Q: What does DFT-PBEsol give for the band of the C-C stretch of CH bonded to two C and Ru (mixed with the bend of CH bonded to two C and Ru; the lower in wavenumber of 2 such; 2 modes per cell) at the reacting site after the step O-H* + Ru(EtCp)(dmpd) → O-Ru(EtCp)* + Hdmpd (dmpd = 2,4-dimethylpentadienyl) on α-cristobalite SiO2(101) with 4.9 single silanols per nm² (1.6 nm² cell) (remark: the product may have lower forms)?
A: The mean length of the bonds involved in the stretch is 1.440 Å.

Task: estimate the DFT-PBEsol result for the band of the C-O stretch of CO bonded to Mo (the higher in wavenumber of 2 such; one mode per cell) at the reacting site after the step Mo(CO)6 → Mo(CO)5* + CO on β-Si3N4(0001) with 6.0 NH2 and 6.0 NH per nm² (1.5 nm² cell) (remark: the product may have lower forms).
Answer: mean length of the bonds involved in the stretch 1.160 Å